1. triclinic CsSiS3 (P-1): DFT-r2SCAN lowest optical phonon at the zone centre (negative if imaginary) 52.17 cm⁻¹
2. monoclinic Sr2CN2BrI (Cm): DFT-PBEsol lowest optical phonon at the zone centre (negative if imaginary) 59.10 cm⁻¹, mean electronic relative permittivity 3.580, long-wavelength refractive index (mean over directions) 1.892